Calculated properties

Q: What does r2SCAN give for monoclinic Be<sub>3</sub>ZnSeTe<sub>3</sub> in No. 6 (+2% equibiaxial strain in (100), other strain components zero) (remark: without LO-TO splitting)?
A: The top zone-centre optical mode is 497 1/cm.